DFT results

vacant O site in amorphous Ga–Zn oxide (Ga:Zn = 1:5) | HISS (remark: a learned potential made the glass; not checked against measurements) | standard deviation among samples of the (+2/0) adiabatic transition level, each charge's most stable site: 0.21 eV